Calculated properties

[GGA-PBEsol] 6H-SZn (P63mc), (0001) biaxial strain, ε = -1.5%: theoretical bandgap energy = 1.94 eV [observed: unstrained SZn (6H, P63mc): band gap 3.84 eV]